First-principles data

- HgC2NH2I2 in P-1: r2SCAN+rVV10 mean Bader charge (Hg) 0.53 e, mean Bader charge (C) 0.57 e, mean Bader charge (N) -1.30 e, mean Bader charge (H) 0.10 e, mean Bader charge (I) -0.29 e
- SrPo in Fm-3m: r2SCAN+rVV10 mean Bader charge (Sr) 1.46 e, mean Bader charge (Po) -1.46 e
- PdY4Ge3 in Pmm2: DFT (r2SCAN) mean Bader charge (Y) 1.61 e, mean Bader charge (Pd) -1.74 e, mean Bader charge (Ge) -1.56 e
- In2Cu in C2/c: DFT (r2SCAN) mean Bader charge (Cu) -0.33 e, mean Bader charge (In) 0.17 e
- Rh6Mg5La in Cmmm: DFT (r2SCAN) mean Bader charge (La) 1.10 e, mean Bader charge (Mg) 1.58 e, mean Bader charge (Rh) -1.50 e
- Cu3YBa4O9 in Pm-3n: DFT (r2SCAN) mean Bader charge (Ba) 1.54 e, mean Bader charge (Y) 2.16 e, mean Bader charge (Cu) 1.01 e, mean Bader charge (O) -1.26 e
- GaIr2Li4Si in P-4m2: DFT (r2SCAN) mean Bader charge (Li) 0.84 e, mean Bader charge (Ir) -1.95 e, mean Bader charge (Ga) 0.05 e, mean Bader charge (Si) 0.48 e
- ZrPd5Au6 in Immm: DFT (r2SCAN) mean Bader charge (Zr) 1.92 e, mean Bader charge (Pd) -0.06 e, mean Bader charge (Au) -0.27 e
- YbMnSi in Pnma: DFT (r2SCAN) mean Bader charge (Yb) 1.33 e, mean Bader charge (Mn) 0.27 e, mean Bader charge (Si) -1.60 e
- BaMnRhAs2 in I-4m2: DFT (r2SCAN) mean Bader charge (Ba) 1.32 e, mean Bader charge (Mn) 0.82 e, mean Bader charge (Rh) -0.42 e, mean Bader charge (As) -0.86 e
- PtRh2W in I4/mmm: DFT (r2SCAN) mean Bader charge (W) 1.18 e, mean Bader charge (Rh) -0.26 e, mean Bader charge (Pt) -0.67 e
- C22H18Cl4O4 in C2/m: r2SCAN+rVV10 mean Bader charge (C) 0.16 e, mean Bader charge (H) 0.10 e, mean Bader charge (O) -1.19 e, mean Bader charge (Cl) -0.17 e
- Au6KRb5 in Immm: DFT (r2SCAN) mean Bader charge (Rb) 0.78 e, mean Bader charge (K) 0.79 e, mean Bader charge (Au) -0.78 e
- Cu6Ni in R-3m: DFT (r2SCAN) mean Bader charge (Ni) -0.07 e, mean Bader charge (Cu) 0.01 e
- PtTi3C2 in P63/mmc: DFT (r2SCAN) mean Bader charge (Ti) 1.68 e, mean Bader charge (Pt) -1.21 e, mean Bader charge (C) -1.91 e
- PbCs2As2S6 in P-3m1: r2SCAN+rVV10 mean Bader charge (Cs) 0.82 e, mean Bader charge (Pb) 1.30 e, mean Bader charge (As) 0.82 e, mean Bader charge (S) -0.76 e
- Cu2PbGeS4 in I-42m: DFT (r2SCAN) mean Bader charge (Pb) 1.12 e, mean Bader charge (Cu) 0.53 e, mean Bader charge (Ge) 1.38 e, mean Bader charge (S) -0.89 e
- GeSb2Se4 in R3m: r2SCAN+rVV10 mean Bader charge (Ge) 0.67 e, mean Bader charge (Sb) 0.95 e, mean Bader charge (Se) -0.64 e
- Ta6TeSe2 in C2/m: r2SCAN+rVV10 mean Bader charge (Ta) 0.44 e, mean Bader charge (Te) -0.69 e, mean Bader charge (Se) -0.99 e
- Al3Rh2NiZr3 in P-62m: DFT (r2SCAN) mean Bader charge (Zr) 1.57 e, mean Bader charge (Ni) -2.97 e, mean Bader charge (Rh) -2.47 e, mean Bader charge (Al) 1.07 e
- HfZnCs2S4 in Fddd: r2SCAN+rVV10 mean Bader charge (Cs) 0.83 e, mean Bader charge (Zn) 0.85 e, mean Bader charge (Hf) 2.04 e, mean Bader charge (S) -1.14 e
- Cu13Ge3WS16 in P-43n: DFT (r2SCAN) mean Bader charge (Cu) 0.56 e, mean Bader charge (Ge) 1.35 e, mean Bader charge (W) 1.49 e, mean Bader charge (S) -0.80 e
- InCuTi in P63/mmc: DFT (r2SCAN) mean Bader charge (Ti) 1.15 e, mean Bader charge (Cu) -0.68 e, mean Bader charge (In) -0.47 e
- Li2Ti2O5 in C2/m: DFT (r2SCAN) mean Bader charge (Li) 0.90 e, mean Bader charge (Ti) 2.27 e, mean Bader charge (O) -1.27 e